{"compound": "Ga2AlNP2", "space_group": "I-4m2", "method": "r2SCAN", "mean electron mass [electron masses]": 0.20}
{"compound": "SnSr2O3Se", "space_group": "Ama2, orthorhombic", "method": "PBEsol", "mean electron mass [electron masses]": 0.33}
{"compound": "YLaLi2Se4", "space_group": "P2/m, monoclinic", "method": "MGGAC", "remark": "doubtful", "mean electron mass [electron masses]": 0.51}
{"compound": "ZrHf3O8", "space_group": "P1, triclinic", "method": "r2SCAN+D3(BJ)-ATM", "mean electron mass [electron masses]": 1.95}